First-principles data

1. Fe2PtPdNi8 (Pm): SevenNet-l3i5 (machine-learned potential) V/N 11.7 Å^3/atom
2. Cd1 S2 Zn1 (R3m, No. 160), -1% biaxial strain in the (10-10) plane: PBE theoretical direct band gap 1.411 eV